DFT results

amorphous HfO₂ with a surface OH density of 6.7 nm⁻², surface O atom (bonded to 2 Hf, and to Zr of the adsorbate; 1.4 Å below the adsorbate-free surface's top heavy atom) beside the adsorbed product of the step O-H* + Zr(NMe2)4 → O-Zr(NMe2)3* + HNMe2, coverage 0.84 per nm² by PBEsol ΔSCF on r²SCAN+rVV10 geometries (remark: its lab check passed, but had no case like this; one small patch, and a learned potential made the glass; the product may have lower forms) -> binding energy Eb of the oxygen 1s level with respect to the vacuum level of the surface without adsorbates (calibrated to one measured line) 534.51 eV, O 1s relative binding energy (substrate line set to zero) 0.00 eV